First-principles data

Compound; Space group; Case; Theory; Remark; Highest zone-center phonon frequency [cm-1]
LuInGa2O6; P-3m1; on the lattice of ScInGa2O6; DFT-PBEsol; without LO-TO splitting; 698